At the rev-vdW-DF2 level, the reaction Ir(hfac)(CO)2* → Ir(CO)2* + hfac* on Ir(111) precovered with 11.2 Al per nm² (1.61 nm² cell, hfac: hexafluoroacetylacetonate) (remark: this method missed its lab check on clean surfaces' barriers; the surface itself rearranges; the search may have missed a lower arrangement of the layer; the saddle is mainly another motion than the bond's breaking; further bonds break past the saddle) shows an apparent activation energy relative to the gas-phase reactant of -5.55 eV. At the rev-vdW-DF2 level, the reaction CH3CH(CH3)OH* → CH3CH(CH2)OH* + H* on Rh(111) precovered with 6.0 Cl per nm² (1.01 nm² cell) (remark: this method missed its lab check on clean surfaces' barriers; any barrier to entering the layer is left out) shows an apparent activation energy relative to the gas-phase reactant of -0.02 eV. At the optB88-vdW//rev-vdW-DF2 level, dissociation of adsorbed N2H4 into 2 adsorbed NH2 on Mo(321) at a Cl precoverage of 7.2 nm⁻² (1.11 nm² cell) (remark: the same calculation in rev-vdW-DF2 missed its lab check on clean surfaces' barriers; any barrier to entering the layer is left out) shows an apparent activation energy relative to the gas-phase reactant of -1.26 eV. At the rev-vdW-DF2 level, RuO4(ads) → RuO3(ads) + O(ads) on Ru(10-15) at a CO precoverage of 8.9 nm⁻² (1.35 nm² cell) (remark: this method missed its lab check on clean surfaces' barriers; the barrier may be too high, as the path starts above the reactants' lowest state; the layer rearranges into a higher form than its reference, and a lower one may exist; the search may have missed a lower arrangement of the layer; the saddle is mainly another motion than the bond's breaking) shows an apparent activation energy relative to the gas-phase reactant of -3.81 eV and a change in transition-state energy from the clean surface, with both energies relative to the gas of 2.65 eV. According to optB88-vdW//rev-vdW-DF2, SiH2F2* → SiH2F* + F* on Co/Si-terminated CoSi2(110) (remark: the same calculation in rev-vdW-DF2 missed its lab check; a lower path, on which other bonds change too, may exist; it probably has a faster way to split; a reactant or product has no intact minimum) has an apparent activation energy relative to the gas-phase reactant of 0.54 eV.